Simulation summary

Formula & Symmetry & Case & Functional & Remark & B$_{0}$ [GPa] \\
\hline
WFeCo$_{6}$ & I4/mmm, No. 139 & using the WFeIr$_{6}$ cell parameters & PBEsol & - & 39 \\
Ba$_{3}$Ga$_{2}$Ge$_{2}$ & Immm, No. 71 & using the Ba$_{3}$Al$_{2}$Ge$_{2}$ cell parameters & HSE06 & - & 32 \\
Pu$_{2}$Pd$_{2}$In & P4/mbm, No. 127 & - & PBEsol & not the ground state & 95 \\
SrOs$_{2}$O$_{6}$ & P6$_{3}$/mcm, No. 193 & - & PBEsol & - & 101 \\
CsPbSb & P6$_{3}$mc, No. 186 & - & optPBE-vdW & - & 18 \\
C$_{6}$H$_{12}$N$_{4}$O$_{8}$Ge & P$\bar{1}$, No. 2 & - & HSE06+D3(BJ) & doubtful: the cell isn't fully relaxed & 9 \\
LiLuS$_{2}$ & R$\bar{3}$m, No. 166 & - & PET-OMat-S (machine-learned potential) & - & 51 \\
RbLiHfF$_{6}$ & P312, No. 149 & - & PET-MAD-S 1.6 (machine-learned potential) & - & 29 \\
Co$_{4}$Pd & R$\bar{3}$m, No. 166 & - & MACE-MPA-0 (machine-learned potential) & - & 185 \\
GaAl$_{3}$P$_{3}$Bi & R3m, No. 160 & - & HSE06 & - & 75 \\
Ca$_{2}$LuAgTe$_{4}$ & P2/m, No. 10 & - & PET-MAD-S 1.6 (machine-learned potential) & - & 47 \\
ZrPt3 & I4/mmm & - & optB88-vdW & - & 218 \\
Sc$_{4}$Co$_{2}$NiZn & R$\bar{3}$m, No. 166 & - & PBEsol & - & 115 \\
ScBi2O4Cl & P4/mmm & - & r2SCAN & - & 84 \\
Ta$_{2}$Ga & I4/mmm, No. 139 & - & PET-OMat-S (machine-learned potential) & - & 171 \\
Fe$_{2}$InSi & P4/mmm, No. 123 & using the Fe$_{2}$AlSi cell parameters & PBEsol & - & 364 \\